wurtzite SiC ((11-20) biaxial strain, ε = +2%) was studied in GFN1-xTB (tight binding), where its elastic strain energy equals 12.66 meV per atom and its mean in-plane normal stress in the tension-positive convention equals 8.751 GPa.
CuAu-ordered In0.5Ga0.5Sb in No. 115 (uniaxially strained by +2% along [110]) was studied in SCAN, where its elastic strain energy equals 1.594 meV per atom and its σ (uniaxial, tension positive) equals 0.893 GPa.
Within optB88-vdW, orthorhombic ordered CdS0.25Se0.5Te0.25 in No. 25 (uniaxially strained by +1% along [010]) is found to have an elastic strain energy of 0.367 meV per atom and a σ (uniaxial, tension positive) of 0.385 GPa.
Within PBE, orthorhombic ZnGeN2 ((001) biaxial strain, ε = +1.2%) is found to have an elastic strain energy of 3.629 meV per atom and a mean in-plane normal stress in the tension-positive convention of 4.205 GPa.